Ba2AgZn3Al4 (P-4m2) by r²SCAN => interband ε2 (0.5 eV) 48, interband ε2 (0.75 eV) 31, interband ε2 (1 eV) 24, interband ε2 (1.25 eV) 20, interband ε2 (1.5 eV) 19, interband ε2 (2 eV) 20